crystal & space group & case & method & remark & result & experimental value \\
\hline
Bi & - & sheet & HSE06@PBE & - & conduction band minimum below the vacuum level 3.38 eV & - \\
inverse spinel nickel cobaltite & Imma & - & PBE+U & - & V/N 9.9 Å³ per atom & - \\
hexagonal Mn3Rh2Al3 & P-6m2 & - & SevenNet-0 (machine-learned potential) & without LO-TO splitting & highest phonon wavenumber at q = 0 (without LO–TO splitting) 352 cm-1 & - \\
rhombohedral GeSi3 & R3m & - & GFN1-xTB (tight binding) & - & softest optical mode frequency at q = 0 (negative if unstable) 79.56 cm-1 & - \\
Bi4Ti3O12 & I4/mmm & started as Fmmm & DFT (PBE) & - & energy relative to the I4/mmm phase 0.00 meV/atom & - \\
rhombohedral Al7PAs6 & R3m & +1.2% axial strain in the [0001] direction & DFT (PBE) & - & energy relative to the unstrained structure 1.261 meV/atom; tension-positive uniaxial stress 1.478 GPa & - \\
hexagonal Co2MoVP4 & P-6m2 & - & DFT-LDA & - & mean density of states in a window of roughly ±0.2 eV centred on EF 0.438 states/eV per atom & - \\
orthorhombic silica & Ima2 & - & HSE06@PBE & - & theoretical band-gap energy 7.41 eV & SiO2 (phase not stated): band gap = 9.0 eV (300 K) \\